DFT results

Si(100)-(2×1), with one H on each dimer atom, carrying the product of MoOCl4 → MoOCl3* + Cl* (opening one of the surface's Si-Si bonds), reaction MoCl3(μ-O)* + H2 → MoHCl2(μ-O)* + HCl, 1.18 nm² cell by r2SCAN+rVV10 (remark: not checked against measurements; other bonds change too; the precursor's own reaction is doubtful) => reaction energy (from the separated reactants to the adsorbed products) 0.61 eV, desorption energy of the gaseous product 0.32 eV
bare W(110), reaction MoCp2H2 → C10H11Mo* + H* (by C-H scission; MoCp2H2 = bis(cyclopentadienyl)dihydridomolybdenum) at a full inhibitor layer of butanethiol (bound by BuSH → C4H9S* + ½ H2; 6.1 per nm²), 1.48 nm² cell, gas at 10 Pa by transition-state theory on r2SCAN+rVV10 (remark: not checked against measurements; from a constrained structure, not a true saddle; with estimated vibrations) => Arrhenius activation energy of the reaction from the adsorbed state (250 °C) 5.72 eV, log10 of the prefactor of the reaction from the adsorbed state in s⁻¹ (250 °C) 12.2, log10 of the rate constant of the reaction from the adsorbed state in s⁻¹ (250 °C) -42.9, log10 of the reaction probability per collision (250 °C) -57.6
wurtzite CoO(0001) with 5.7 bridging OH per nm² (a model of native cobalt oxide), reaction C3H9OSi* + H* → C3H10OSi at a full inhibitor layer of (dimethylamino)trimethylsilane (bound by SiMe3(NMe2) + H* → SiC3H9* + C2H7N; 2.8 per nm²), 1.40 nm² cell by r2SCAN+rVV10 (remark: the saddle may be that of another motion) => Bader charge of the reacting H atom at the transition state 0.59 e
amorphous WO3 with 4.1 OH per nm² (a model of tungsten's native oxide), carrying the product of O-H* + Ru(cymene)(chd) → O-Ru(chd)(cymene·H)*, H2 adsorbed, 1.46 nm² cell by r2SCAN+rVV10 (remark: one patch of a glass that a learned potential made) => change in the cell's dipole moment on adsorption (positive if its positive end points outward) -0.02 e Å, zero-point correction to the adsorption energy 0.04 eV, harmonic entropy of adsorption (250 °C, 1 bar) -58 J/(mol K)